DFT results

When a Zn atom (bonded to 4 O; 3.79 Å from the defect) at interstitial H (charge +1; as a hydroxyl; nearest metals Zn at 2.4 Å, Zn at 2.5 Å, Zn at 2.5 Å, In at 2.7 Å and Ga at 2.9 Å) in a-InGaZnO$_{4}$ is calculated with HSE06 on r2SCAN geometries (remark: such values missed their lab check; a learned potential made the glass; the sign means little, as η is near 1), the quadrupole coupling C_Q of ⁶⁷Zn is 24.5 MHz.
We ran r2SCAN with semicore states on a Zn atom (bonded to 5 O at 2.01 to 2.16 Å) in amorphous In-Ga-Zn oxide (In:Ga:Zn = 3:2:1) (defect-free, quenched sample 1) (remark: such values missed their lab check; a learned potential made the glass) and found that its quadrupole coupling C_Q of ⁶⁷Zn is -12.8 MHz.
We ran r2SCAN meta-GGA on a Zn atom (neighbours O at 1.95, 1.99 and 2.18 Å; H at 1.55 Å; nearest metal Zn at 2.73 Å; 1.55 Å from the defect) at interstitial H (charge -1; as H on metal; nearest metals Zn at 1.5 Å, In at 2.2 Å, Zn at 2.5 Å, In at 2.6 Å and Zn at 2.8 Å) in In-Zn-O in the amorphous phase (In:Zn at. ratio 1:2) (remark: such values missed their lab check; a learned potential made the glass; usually not the lowest form at this charge; includes a lasting rearrangement of the glass) and found that its quadrupole coupling C_Q of ⁶⁷Zn is 28.4 MHz and its field-gradient asymmetry η is 0.63.
We ran r2SCAN with semicore states on a Zn atom (bonded to 4 O at 1.88 to 2.04 Å) in amorphous In-Ga-Zn-O (In:Ga:Zn = 1:3:2) (defect-free, quenched sample 4) (remark: such values missed their lab check; a learned potential made the glass) and found that its quadrupole coupling C_Q of ⁶⁷Zn is -23.6 MHz.
We ran LAK on r2SCAN geometries on a Zn atom (bonded to 4 O; to 5 O without the defect; 3.30 Å from the defect) at interstitial H (charge -1; as a hydroxyl; nearest metals Zn at 2.4 Å, Zn at 2.5 Å, Zn at 2.6 Å, Zn at 2.6 Å and Zn at 2.7 Å) in In-Zn-O in the amorphous phase (In:Zn at. ratio 1:3) (remark: such values missed their lab check; a learned potential made the glass; it may ionize in a larger cell; metals trap two of the electrons, and in HSE06 such forms are almost never as stable as charge +1; the sign means little, as η is near 1) and found that its quadrupole coupling C_Q of ⁶⁷Zn is 10.9 MHz.
We ran LAK on r2SCAN geometries on a Zn atom (bonded to 4 O at 1.89 to 2.16 Å) in amorphous In-Ga-Zn-O (In:Ga:Zn = 3:1:2) (defect-free, quenched sample 7) (remark: such values missed their lab check; a learned potential made the glass; the sign means little, as η is near 1) and found that its quadrupole coupling C_Q of ⁶⁷Zn is -29.4 MHz.
When a Zn atom (bonded to 5 O; 3.97 Å from the defect) at interstitial H (charge -1; as a hydroxyl; nearest metals In at 2.5 Å, Zn at 2.7 Å, In at 2.7 Å, In at 2.8 Å and Zn at 3.1 Å) in amorphous In-Ga-Zn-O (In:Ga:Zn = 3:1:1) is calculated with HSE06 on r2SCAN geometries (remark: such values missed their lab check; a learned potential made the glass; it may ionize in a larger cell; metals trap two of the electrons, and in HSE06 such forms are almost never as stable as charge +1), the quadrupole coupling C_Q of ⁶⁷Zn is -19.0 MHz.